Calculated properties

formula	symmetry	system	theory	remark	result
alpha-Al2O3	#167	substitutional technetium impurity at the aluminum site, charge -1, spin 1/2, about C3 symmetry, nucleus: Al with 6 O at 1.87 to 1.98 Å, 2.65 Å from the atom with the most spin	DD-PBE0 on HSE06 geometries	-	aluminum-27 nuclear quadrupole coupling eQV_zz/h 2.49 MHz; site spin magnetisation (Voronoi-cell integration) 0.006 electrons
amorphous HfO2 with 6.7 F atoms/nm²	-	surface Hf atom (bonded to 6 O, and to F of the adsorbate; 3.8 Å below the adsorbate-free surface's top heavy atom; one of 2 alike) beside reacted NF3 (split into NO (with O from the slab, with no bond to the surface) and 3 × F (on Hf)), adsorbed at a surface density of 0.84 × 10¹⁴ per cm²	HSE06 ΔSCF on r2SCAN+rVV10 geometries	its lab check passed, but had no case like this; one small patch, and a learned potential made the glass; the surface is metastable, as it has a lower form; its calibration, in a metal, may not carry over; other products may be lower; less sure for a transition metal in a compound	EB(Hf 4f7/2) (adsorbate-free surface E_vac = 0, calibrated to one experimental line) 22.49 eV
cubic BN (F-43m) with O on 3.12% of the N sites (2.7×10²¹ cm⁻³)	-	periodic array of neutral dopants, at the undoped r2SCAN lattice, no spin-orbit coupling	HSE06 on r2SCAN geometries	not checked against measurements	electron–dopant scattering potential (rms matrix element × cell volume) for states 1.74 Å⁻¹ apart and 0.00 eV from the band edge 110 eV Å³
ferroelectric Pca2_1 ZrO2(001) film sandwiched between W(110) electrodes under short-circuit conditions	-	8 cation planes thick, bcc W strained to fit the film, abrupt single-domain model, polarization counted from cubic fluorite, with 1/2 O removed and 1/2 N added for each outermost cation at its top interface, polarized toward the top interface, planes counted from the interface that the polarization points away from	r2SCAN+rVV10	not checked against measurements	Bader charge averaged over the cations in cation plane 1 2.45 e; Bader charge averaged over the cations in cation plane 2 2.68 e; Bader charge averaged over the cations in cation plane 3 2.68 e; Bader charge averaged over the cations in cation plane 4 2.68 e; Bader charge averaged over the cations in cation plane 5 2.68 e; Bader charge averaged over the cations in cation plane 6 2.68 e